DFT results

Formula, Space group, Case, Theory, Remark, Result
vanadium interstitial in amorphous Cu₅₀Zr₅₀, -, "initially placed in the largest voids and relaxed, averaged over sites", DFT (r2SCAN), a learned potential made the glass, magnetic moment of V at rest (not at a saddle point) 1.70 μ_B; nearest-neighbour distance from V at its equilibrium position 2.49 Å
Ta2AlC, P63/mmc, V on Al's site, optB86b-vdW on r²SCAN geometries, -, μ(V) 0 μ_B